When Ba<sub>4</sub>SnSiS<sub>8</sub> [Pm] is calculated with PET-OMat-S (machine-learned potential), the highest Gamma-point phonon wavenumber of the calculated cell is 498.4 cm⁻¹.
When Ca2NiPtGa [Cm] is calculated with PET-OMat-S (machine-learned potential), the highest Gamma-point phonon wavenumber of the calculated cell is 223.9 cm⁻¹ and the energy of mixing ΔE<sub>mix</sub> (reference states: Ca<sub>2</sub>Ni<sub>2</sub>Ga and Ca<sub>2</sub>Pt<sub>2</sub>Ga, both in space group Immm) is -19.50 meV/atom.
We ran DFT (PBEsol) on In<sub>2</sub>GaAlP<sub>2</sub>As<sub>2</sub> [Cm] and found that its highest Gamma-point phonon wavenumber of the calculated cell is 414.6 cm⁻¹ and its energy of mixing ΔE<sub>mix</sub> (reference states: In<sub>3</sub>AlP<sub>2</sub>As<sub>2</sub> and Ga<sub>3</sub>AlP<sub>2</sub>As<sub>2</sub>, both in space group Cm) is 20.06 meV/atom.
We ran optB88-vdW on Bi<sub>2</sub>SeTe<sub>2</sub> [C2/m] and found that its highest Gamma-point phonon wavenumber of the calculated cell is 146.3 cm⁻¹.
When NaBeAs [P4/nmm] is calculated with DFT (PBEsol), the highest Gamma-point phonon wavenumber of the calculated cell is 533.0 cm⁻¹.
We ran r2SCAN+D3(BJ)-ATM on CsKRbIrH<sub>6</sub> [F-43m] and found that its highest Gamma-point phonon wavenumber of the calculated cell is 2089 cm⁻¹.
We ran DFT (r2SCAN) on SrCaGaSbO<sub>6</sub> [I-4] and found that its highest Gamma-point phonon wavenumber of the calculated cell is 783.2 cm⁻¹.
We ran rigid-ion Morse (force field) on LiCrO<sub>2</sub> [Cmcm] (remark: doubtful) and found that its highest Gamma-point phonon wavenumber of the calculated cell is 788.3 cm⁻¹.
When Mg<sub>2</sub>NbAu<sub>3</sub> [P4/mmm] is calculated with PET-OMat-S (machine-learned potential), the highest Gamma-point phonon wavenumber of the calculated cell is 280.4 cm⁻¹.
When AlAsO<sub>4</sub> [I4<sub>1</sub>/amd] is calculated with r2SCAN+D3(BJ), the highest Gamma-point phonon wavenumber of the calculated cell is 963.5 cm⁻¹.
We ran DFT (PBEsol) on Rb<sub>2</sub>CrF<sub>5</sub> [P4/mmm] (+3% biaxial strain in the (001) plane) and found that its highest Gamma-point phonon wavenumber of the calculated cell is 615.2 cm⁻¹, its maximum site-projected spin moment is 2.467 μ_B, its strain energy is 4.411 meV/atom and its avg. in-plane stress (+ = tension) is 1.214 GPa.
When AgAu2O2 [C2/m] is calculated with SevenNet-l3i5 (machine-learned potential), the highest Gamma-point phonon wavenumber of the calculated cell is 539.0 cm⁻¹ and the energy of mixing ΔE<sub>mix</sub> (reference states: Au<sub>3</sub>O<sub>2</sub> and Ag<sub>3</sub>O<sub>2</sub>, both in space group R-3m) is -22.52 meV/atom.
We ran hybrid DFT (HSE06) on NiO [R-3m] (-2% uniaxial strain along [1-100]) and found that its highest Gamma-point phonon wavenumber of the calculated cell is 561.1 cm⁻¹, its maximum site-projected spin moment is 1.697 μ_B, its strain energy is 3.076 meV/atom and its σ<sub>uniaxial</sub> (tensile > 0) is -5.335 GPa. Measurements on unstrained NiO (rhombohedral, R-3m) find an ordered moment of 2 μB (for Ni, neutron diffraction).
We ran DFT (PBEsol) on Be<sub>6</sub>TeO<sub>5</sub> [P31m] and found that its highest Gamma-point phonon wavenumber of the calculated cell is 807.0 cm⁻¹.
When K<sub>2</sub>LaBiSe<sub>4</sub> [P2/m] is calculated with DFT (r2SCAN), the highest Gamma-point phonon wavenumber of the calculated cell is 168.2 cm⁻¹.
We ran MACE-MPA-0 (machine-learned potential) on HgMg3STe3 [Amm2] and found that its highest Gamma-point phonon wavenumber of the calculated cell is 299.8 cm⁻¹.
We ran MACE-MPA-0 (machine-learned potential) on Ca<sub>3</sub>SrTaNbO<sub>9</sub> [P3m1] and found that its highest Gamma-point phonon wavenumber of the calculated cell is 859.5 cm⁻¹.
When CsKAuP [P2<sub>1</sub>/m] is calculated with r2SCAN+D3(BJ)-ATM, the highest Gamma-point phonon wavenumber of the calculated cell is 312.4 cm⁻¹.
When HgSe [Cmc2<sub>1</sub>] is calculated with DFT (LDA), the highest Gamma-point phonon wavenumber of the calculated cell is 185.0 cm⁻¹.
We ran rVV10 on GeO [P4/nmm] and found that its highest Gamma-point phonon wavenumber of the calculated cell is 519.7 cm⁻¹.
When MgS<sub>2</sub> [R-3m] is calculated with DFT (r2SCAN), the highest Gamma-point phonon wavenumber of the calculated cell is 522.4 cm⁻¹.
When SiGeO<sub>4</sub> [I-4] is calculated with DFT (r2SCAN), the highest Gamma-point phonon wavenumber of the calculated cell is 1110 cm⁻¹ and the energy of mixing ΔE<sub>mix</sub> (reference states: SiO<sub>2</sub> and GeO<sub>2</sub>, both in space group I-42d) is 10.82 meV/atom.
When Ni<sub>4</sub>SnSiO<sub>8</sub> [F-43m] is calculated with hybrid DFT (HSE06), the highest Gamma-point phonon wavenumber of the calculated cell is 790.9 cm⁻¹, the maximum site-projected spin moment is 1.733 μ_B and the energy of mixing ΔE<sub>mix</sub> (reference states: Ni<sub>2</sub>SiO<sub>4</sub> and Ni<sub>2</sub>SnO<sub>4</sub>, both in space group Fd-3m) is 21.24 meV/atom.
We ran SevenNet-0 (machine-learned potential) on ZnGaAlO<sub>4</sub> [I-4] and found that its highest Gamma-point phonon wavenumber of the calculated cell is 703.6 cm⁻¹.